Simulation summary

We ran r2SCAN on Re4S4Te3Se in R3m, No. 160 ((0001) biaxial strain, ε∥ = +1%, ε⊥ = 0) and found that its lowest optical phonon at the zone centre (negative if imaginary) is 92.76 cm⁻¹. We ran PET-OMat-S (machine-learned potential) on CoZrMg in Cmcm, No. 63 (pressurized to 6 GPa) and found that its lowest optical phonon at the zone centre (negative if imaginary) is 96.30 cm⁻¹.